With r²SCAN+rVV10, we obtain for an In atom (in C2H6In; bonded to 2 C, and to Cl of the surface) of reacted InMe3 (split into C2H6ClIn (with Cl from the slab, with no bond to the surface) and CH3 (on Si)) on Cl-terminated Si(100)-(2×1) (one Cl per dimer atom) (coverage 0.85 × 10¹⁴ cm⁻²) (remark: other products may be lower) a d_In-C of 2.14 Å, an In(adsorbate)-Cl(surface) bond distance of 2.40 Å and a vertical distance above the highest heavy atom of the adsorbate-free surface of 2.9 Å.
Calculations on an In atom (in C2H6In; bonded to 2 C, and to Ge of the surface) of reacted InMe3 (split into C2H6In (on Ge) and CH3 (on Ge)) on bare Ge(100), with buckled dimers (p(2×2)) (coverage 0.78 per nm²) with r²SCAN+rVV10 (remark: other products may be lower) yield a d_In-C of 2.17 Å, an In(adsorbate)-Ge(surface) bond distance of 2.60 Å and a vertical distance above the highest heavy atom of the adsorbate-free surface of 1.5 Å.